| Compound | Symmetry | Method | Result | experiment |
|---|---|---|---|---|
| monoclinic Ba2NiRuTe6 | P2/m | r2SCAN meta-GGA | calculated density 6.13 g/cm^3; cohesive energy per atom 3.82 eV/atom; density of states at the Fermi energy 0.298 per eV per atom | - |
| SnRu2Se4 | P21 | r2SCAN+rVV10 | calculated density 7.86 g/cm^3; signed distance to the hull of all other phases (positive above) 84 meV atom⁻¹; cohesive energy per atom 4.37 eV/atom; density of states at the Fermi energy 0.11 per eV per atom | - |
| monoclinic BaTa5Ni3 | C2/m | r2SCAN meta-GGA | calculated density 10.38 g/cm^3; signed distance to the hull of all other phases (positive above) 26 meV atom⁻¹; cohesive energy per atom 6.40 eV/atom; density of states at the Fermi energy 0.85 per eV per atom | - |
| orthorhombic La5Rh3Se2 | Cmmm | r2SCAN meta-GGA | calculated density 7.27 g/cm^3; signed distance to the hull of all other phases (positive above) 115 meV atom⁻¹; density of states at the Fermi energy 0.63 per eV per atom | - |
| tetragonal strontium peroxide (SrO2) | I4/mmm | r2SCAN meta-GGA | calculated density 4.76 g/cm^3; signed distance to the hull of all other phases (positive above) 9 meV atom⁻¹; cohesive energy per atom 4.58 eV/atom | density = 4.78 g/cm³ |
| orthorhombic Ga3N2 | Cmc2_1 | r2SCAN meta-GGA | calculated density 6.16 g/cm^3; signed distance to the hull of all other phases (positive above) 41 meV atom⁻¹; cohesive energy per atom 4.10 eV/atom; density of states at the Fermi energy 0.08 per eV per atom | - |
| monoclinic Mg3Ga2N4 | C2/c | r2SCAN meta-GGA | calculated density 4.40 g/cm^3; cohesive energy per atom 3.79 eV/atom; density of states at the Fermi energy 0.006 per eV per atom | - |
| hexagonal Sc3Ir3SiP2 | P-62m | r2SCAN meta-GGA | calculated density 9.72 g/cm^3; signed distance to the hull of all other phases (positive above) -76 meV atom⁻¹; cohesive energy per atom 6.34 eV/atom; density of states at the Fermi energy 0.35 per eV per atom | - |
| monoclinic Ba2Si(BF4)2F6 | C2/m | r2SCAN meta-GGA | calculated density 4.01 g/cm^3; signed distance to the hull of all other phases (positive above) 5 meV atom⁻¹; cohesive energy per atom 5.40 eV/atom | - |
| monoclinic NiTiMoO6 | P2_1/c | r2SCAN+U | calculated density 5.18 g/cm^3; signed distance to the hull of all other phases (positive above) 26 meV atom⁻¹ | - |
| PtVSbS6 | P312 | r2SCAN+rVV10 | calculated density 4.97 g/cm^3; cohesive energy per atom 4.15 eV/atom | - |
| monoclinic Sb2F5 | C2 | r2SCAN+rVV10 | calculated density 4.99 g/cm^3; signed distance to the hull of all other phases (positive above) 11 meV atom⁻¹; cohesive energy per atom 3.81 eV/atom | - |
| HfTi8PbSi2C6 | P3m1 | r2SCAN meta-GGA | calculated density 6.42 g/cm^3; signed distance to the hull of all other phases (positive above) 41 meV atom⁻¹; cohesive energy per atom 6.52 eV/atom; density of states at the Fermi energy 0.39 per eV per atom | - |
| orthorhombic Y2Te2S | Immm | r2SCAN+rVV10 | calculated density 5.01 g/cm^3; signed distance to the hull of all other phases (positive above) 70 meV atom⁻¹; cohesive energy per atom 5.22 eV/atom | - |
| rhombohedral La2Co7 | R-3m | r2SCAN meta-GGA | calculated density 8.25 g/cm^3; signed distance to the hull of all other phases (positive above) 91 meV atom⁻¹; cohesive energy per atom 4.49 eV/atom; density of states at the Fermi energy 0.90 per eV per atom | - |
| monoclinic NaMgSi3N5 | P2_1 | r2SCAN meta-GGA | calculated density 3.17 g/cm^3; signed distance to the hull of all other phases (positive above) 81 meV atom⁻¹; cohesive energy per atom 5.27 eV/atom | - |
| tetragonal Y2PtP2S | P4/nmm | r2SCAN+rVV10 | calculated density 6.48 g/cm^3; signed distance to the hull of all other phases (positive above) 332 meV atom⁻¹; cohesive energy per atom 5.57 eV/atom; density of states at the Fermi energy 0.31 per eV per atom | - |
| orthorhombic NbReCo | Imma | r2SCAN meta-GGA | calculated density 12.71 g/cm^3; signed distance to the hull of all other phases (positive above) 88 meV atom⁻¹; cohesive energy per atom 6.38 eV/atom; density of states at the Fermi energy 0.51 per eV per atom | - |
| monoclinic W6Ge | P2_1/m | r2SCAN meta-GGA | calculated density 17.51 g/cm^3; signed distance to the hull of all other phases (positive above) 140 meV atom⁻¹; cohesive energy per atom 7.24 eV/atom; density of states at the Fermi energy 0.40 per eV per atom | - |
| monoclinic Mg2Cd5FeSn4O16 | P2 | r2SCAN+U | calculated density 6.34 g/cm^3; signed distance to the hull of all other phases (positive above) 3 meV atom⁻¹ | - |
| trigonal Nb2Ni3P4 | P-3m1 | r2SCAN+rVV10 | calculated density 6.53 g/cm^3; signed distance to the hull of all other phases (positive above) 73 meV atom⁻¹; cohesive energy per atom 5.45 eV/atom; density of states at the Fermi energy 0.55 per eV per atom | - |
| Ti2VCoZnSi | Pmmn | r2SCAN meta-GGA | calculated density 5.92 g/cm^3; signed distance to the hull of all other phases (positive above) 98 meV atom⁻¹; cohesive energy per atom 4.59 eV/atom; density of states at the Fermi energy 0.59 per eV per atom | - |
| GeBPO5 | C2/c | r2SCAN+rVV10 | calculated density 3.44 g/cm^3; signed distance to the hull of all other phases (positive above) 33 meV atom⁻¹; cohesive energy per atom 5.73 eV/atom | - |
| Y2Sc3Ni3 | P4mm | r2SCAN meta-GGA | calculated density 5.15 g/cm^3; signed distance to the hull of all other phases (positive above) 67 meV atom⁻¹; cohesive energy per atom 4.57 eV/atom; density of states at the Fermi energy 0.79 per eV per atom | - |
| rhombohedral Ti3BO | R-3m | r2SCAN meta-GGA | calculated density 4.84 g/cm^3; signed distance to the hull of all other phases (positive above) 58 meV atom⁻¹; cohesive energy per atom 6.11 eV/atom; density of states at the Fermi energy 0.65 per eV per atom | - |
| Ge6AsTe6Br3 | R3m | vdW-DF-cx | calculated density 5.03 g/cm^3; signed distance to the hull of all other phases (positive above) 183 meV atom⁻¹ | - |
| cubic Pd5Te3 | P-43m | r2SCAN+rVV10 | calculated density 9.29 g/cm^3; signed distance to the hull of all other phases (positive above) 231 meV atom⁻¹; cohesive energy per atom 3.86 eV/atom; density of states at the Fermi energy 0.62 per eV per atom | - |
| orthorhombic Ca3CuNi2N3 | Cccm | DFT (PBEsol) | calculated density 4.36 g/cm^3; signed distance to the hull of all other phases (positive above) 21 meV atom⁻¹; density of states at the Fermi energy 0.18 per eV per atom | - |
| hexagonal NbNi2As3 | P-6m2 | r2SCAN+rVV10 | calculated density 7.99 g/cm^3; signed distance to the hull of all other phases (positive above) -10 meV atom⁻¹; cohesive energy per atom 4.79 eV/atom; density of states at the Fermi energy 0.28 per eV per atom | - |
| tetragonal CaMgCo2N2 | P-4m2 | DFT (PBEsol) | calculated density 4.52 g/cm^3; signed distance to the hull of all other phases (positive above) 42 meV atom⁻¹; density of states at the Fermi energy 0.49 per eV per atom | - |
| trigonal Ni9N | P-31m | r2SCAN meta-GGA | calculated density 8.84 g/cm^3; signed distance to the hull of all other phases (positive above) 72 meV atom⁻¹; cohesive energy per atom 4.60 eV/atom; density of states at the Fermi energy 1.25 per eV per atom | - |
| tetragonal Nb2Si | I4/mcm | r2SCAN meta-GGA | calculated density 7.26 g/cm^3; signed distance to the hull of all other phases (positive above) 25 meV atom⁻¹; cohesive energy per atom 6.47 eV/atom; density of states at the Fermi energy 0.60 per eV per atom | - |